Simulation summary

- bare Cu(100), ordered monolayer of the thiol C11H24OS (R-SH → RS* + ½ H2, R = 11-hydroxyundecyl), 4.51 molecules per nm², 2 per cell: r2SCAN+rVV10 on rev-vdW-DF2 geometries (remark: not checked against measurements; without the metal adatoms that real thiolates bind) energy of reaction per attached molecule starting from the unfunctionalised substrate and the gas (negative if downhill) -2.65 eV
- AlH(N(CH3)2)2(ad) on the (111) face of Al3Sc ending in a mixed Al–Sc layer: rev-vdW-DF2 aluminum–hydrogen bond length in the adsorbate 1.67 angstrom
- Mg atom dissolved interstitially in amorphous SiO2, charge +2, Fermi level at the gap centre, ⟨lowest-energy site⟩ averaged over the simulation cells: HSE06 on r2SCAN geometries (remark: not checked against measurements; a learned potential made the glass) solution energy referenced to the isolated Mg atom -1.99 eV
- reaction N2O(g) + e⁻ → N⁺(g) + NO⁻(g) + e⁻, parent molecule: nitrous oxide: ωB97M-V//ωB97X-D3(BJ) (remark: not checked against measurements) thermodynamic threshold energy at 0 K 19.29 eV
- ZnGaInO4 (P2/m), native oxygen interstitial adjacent to an aluminum dopant on a gallium site, Ga and Zn ordered in rows, charge +1, spin 1/2, about Cs symmetry, nucleus: O with 1 O at 1.31 Å, 1 Al at 1.95 Å and 1 In at 2.36 Å, part of the defect and with the most spin: HSE06 ¹⁷O principal hyperfine coupling constant (smallest in magnitude) 41.1 MHz, ¹⁷O HFC principal value Aii (second largest in magnitude) 43.8 MHz, ¹⁷O principal hyperfine coupling constant (largest in magnitude) -210 MHz, core spin-polarisation contribution to A_iso(¹⁷O) 69.5 MHz
- ZrO2:Sr (Pca2₁, 3.12% cation-site substitution, 1.56% of O sites vacant for charge balance), (001) film, -1% epitaxial strain, one Zr31SrO63 SQS supercell: r2SCAN+rVV10 crystal density 6.042 g/cm^3, effective phonon frequency of the polar modes 310 cm^-1
- 4H-SiC (P63mc), P on Si's site, 4H polytype, charge +1, on the Si site with 4 C at 1.88 to 1.89 Å, atom: Si with 4 C at 1.87 to 1.92 Å, 3.1 Å from the defect: PBEsol ΔSCF on r2SCAN geometries (remark: such values missed their lab check; the frozen core may make Si's shifts 10 to 20% too large) Si 2p XPS chemical shift vs. the equivalent site in the defect-free crystal 0.48 eV, Si 2p core-level binding energy shift relative to the average over Si sites in the perfect crystal 0.46 eV
- diamond-structure Ge (Fd-3m) in which Sn replaces 0.781% of the atoms (N_Sn = 3.4×10²⁰ cm⁻³), periodic neutral impurities, r2SCAN lattice of the undoped host, spin-orbit coupling neglected, conduction band minimum taken at the L point: r2SCAN (remark: not checked against measurements) energy separation of the Γ valley from the lowest conduction band minimum in the undoped crystal -0.062 eV, Δ(EΓ − Ec) of the Γ conduction valley on doping 0.007 eV, conduction valley offset ΔEΔ from the band edge at k/kX = 0.81 in the undoped crystal 0.346 eV, change in E_valley − Ec on doping for the conduction valley at k = 0.81 ΓX -0.007 eV